Computed values

Crystal  Symmetry  Theory  Remark  Computed band gap [eV]
FeCr4Ta5  No. 123  DFT-r2SCAN  -  0.00
TmTbNa2Se4  No. 10  DFT-HSE06  4f levels left out  2.62
Y2CaO2  No. 139  DFT-HSE06  -  0.00
WEuBa2O6  No. 148  DFT-HSE06  -  0.62